Calculated properties

| Formula | Case | Functional | Al-Cl distance (bond that the reaction forms) [Å] | Al-Cl Mayer bond order (bond that the reaction forms) |
|---|---|---|---|---|
| the product complex of the gas-phase ligand exchange TaCl5 + Al(CH3)3 → Ta(CH3)Cl4 + Al(CH3)2Cl | singlet | ωB97X-D3(BJ) | 2.29 | 0.62 |